DFT results

Q: What does PBEsol give for Mn₃Fe₃Co₂Ni₂ [P4mm, no. 99] (-1.5% biaxial strain parallel to (001)) (remark: doubtful)?
A: The magnetic moment is 0.72 Bohr magnetons per atom.

Q: What does v2-sregTM give for RuFeCoGa [F-43m, no. 216]?
A: The magnetic moment is 1.08 Bohr magnetons per atom.

Task: estimate the rSCAN result for FeIr₂Ge [Fm-3m, no. 225].
Answer: magnetic moment 1.16 Bohr magnetons per atom

Task: estimate the HSE06 result for TmZnIn [P6₃/mmc, no. 194].
Answer: magnetic moment 0.38 Bohr magnetons per atom

Q: What does BLYP+U give for FrCrS2 [R-3m] (spins parallel)?
A: The magnetic moment is 0.75 Bohr magnetons per atom.

Task: estimate the r²SCAN+rVV10 result for CdI2-type vanadium ditelluride (-3% biaxial strain parallel to (0001)).
Answer: magnetic moment 0.45 Bohr magnetons per atom

Q: What does PBEsol give for TiCu7 [Fm-3m]?
A: The magnetic moment is 0.08 Bohr magnetons per atom.

Q: What does HSE06 give for ordered VSe₁.₅Te₀.₅ [R3m, no. 160] (using the Mo₂Se₃Te cell parameters)?
A: The magnetic moment is 0.35 Bohr magnetons per atom.

Task: estimate the PBEsol result for WCoNi₆ [Fmmm, no. 69].
Answer: magnetic moment 0.13 Bohr magnetons per atom

Task: estimate the r2SCAN result for MnMoAs2 [Pmn21] (spins up-up-down-down).
Answer: magnetic moment 0.00 Bohr magnetons per atom

Q: What does OFR2 give for FeCo2Ni2Pt [Amm2] (Amm2 order with 50% unlike pairs)?
A: The magnetic moment is 1.33 Bohr magnetons per atom.

Q: What does PBEsol give for PtNi₇ [P-6m2, no. 187] (using the CoNi₇ cell parameters)?
A: The magnetic moment is 0.58 Bohr magnetons per atom.

Q: What does HSE06 give for Fe₅Co₂Sn [I4/mmm, no. 139]?
A: The magnetic moment is 2.41 Bohr magnetons per atom.

Q: What does SOGGA give for TaCo [Pm-3m, no. 221] (-2% biaxial strain parallel to (001)) (remark: not the ground state)?
A: The magnetic moment is 0.54 Bohr magnetons per atom.

Q: What does PBEsol give for Mn₃CoGa₄ [P4/mmm, no. 123] (-1% biaxial strain parallel to (110))?
A: The magnetic moment is 0.88 Bohr magnetons per atom.

Q: What does PBEsol give for MnFe3Ga4 [P4/mmm] (on the lattice of MnFe3Al4)?
A: The magnetic moment is 0.46 Bohr magnetons per atom.

Q: What does r²SCAN+rVV10 give for MnAu₁₄Sn [P4/mmm, no. 123]?
A: The magnetic moment is 0.29 Bohr magnetons per atom.

Task: estimate the PBEsol result for UOsGa5 [P4/mmm] (+2% biaxial strain in the (100) plane).
Answer: magnetic moment 0.00 Bohr magnetons per atom

Task: estimate the SOGGA result for TiV₂CrN₄ [Cmmm, no. 65] (remark: doubtful).
Answer: magnetic moment 0.04 Bohr magnetons per atom

Q: What does HSE06 give for MnCr₂O₈ [P-3, no. 147] (120° spin spiral)?
A: The magnetic moment is 0.00 Bohr magnetons per atom.

Q: What does r2SCAN give for RuNb₂Cr₂N₅ [Imm2, no. 44]?
A: The magnetic moment is 0.48 Bohr magnetons per atom.

Task: estimate the HSE06 result for TaMnPd6 [P4/mmm].
Answer: magnetic moment 0.59 Bohr magnetons per atom

Task: estimate the LDA result for VMo₄S₄Se₆ [P3m1, no. 156].
Answer: magnetic moment 0.00 Bohr magnetons per atom

Q: What does HSE06 give for MnGeF₄ [R-3m, no. 166]?
A: The magnetic moment is 0.83 Bohr magnetons per atom.